Computed values

At the transition-state theory on ωB97M-V//r2SCAN+rVV10 level, the reaction [C6H6N]* + HfCpCl3 → Cl* + [C6H6N]Hf(C5H5)Cl2 (HfCpCl3 = trichloro(cyclopentadienyl)hafnium) at a full inhibitor layer of aniline (bound by aniline + OH* → C6H6N* + H2O; 4.2 per nm²) on amorphous HfO₂ with 6.7 OH/nm² (1.19 nm² supercell, gas pressure 10 Pa) (remark: not checked against measurements; one patch of a glass that a learned potential made; with estimated vibrations) shows a log10 of the net rate per site in s⁻¹, ignoring competing reactions (150 °C) of -9.0, a log10 of the net rate per site in s⁻¹, ignoring competing reactions (250 °C) of -7.8 and a log10 of the net rate per site in s⁻¹, ignoring competing reactions (350 °C) of -7.0.